monoclinic Tl3Y2AcSe6 (C2/m, No. 12); r2SCAN+rVV10; 6s orbital population per Tl atom (occupied states) 1.9; Tl 6s-band center vs. VBM (occupied states) -4.78 eV; 6p orbital population per Tl atom (occupied states) 0.9; 4d orbital population per Y atom (occupied states) 1.7; 6d orbital population per Ac atom (occupied states) 1.8; 5f orbital population per Ac atom (occupied states) 0.4
Sr3EuCl8 (I4/mmm); r2SCAN+rVV10 shifted to the HSE06 gap; energy at which direct absorption first reaches 1 per micrometre 4.08 eV; calculated absorption onset energy minus bandgap 0.19 eV; energy at which direct absorption first reaches 10 per micrometre 8.77 eV; direct optical absorption coefficient α at λ = 589 nm 0.00 per μm; maximum theoretical PV efficiency for a 0.5-micrometer-thick absorber (direct absorption only) 0.0 %
Sc6CSe3 (P21/c); DFT (r2SCAN); worst-axis resistivity scaling figure of merit ρ0 × λ 42.2 ×10⁻¹⁶ Ω m²
rhombohedral Ca3RhZn8 (R3m, No. 160); DFT (r2SCAN); nearest-neighbour Zn–Zn distance 2.56 Å; NN Ca–Zn separation 2.94 Å; NN Rh–Zn separation 2.94 Å